Calculated properties

(101) surface of α-cristobalite SiO$_2$ with 4.9 Q³ silanols/nm², gain peak (mostly the O-H stretch of hydrogen-bonded OH bonded to Si) in the infrared difference spectrum (after less before, reacting groups only, field normal to the surface, 20 cm-1 line width) of the step O-H* + SiMe2(NMe2)2 → O-SiMe(NMe2)2* + CH4, 1.6 nm² cell by r2SCAN+rVV10 (remark: such values missed their lab check in r2SCAN+rVV10; the product may have lower forms) → harmonic wavenumber 2673 cm-1
Si-I, O$_\text{i}$–O$_\text{i}$, charge 0, Cs symmetry, local vibrational mode: the 2nd highest of 4, an asymmetric Si-O-Si stretch by r2SCAN → harmonic wavenumber 1028 cm-1, harmonic wavenumber (64-site cell, one k-point) 1004 cm-1, harmonic wavenumber (¹⁸O in place of ¹⁶O at both of the defect's O) 983 cm-1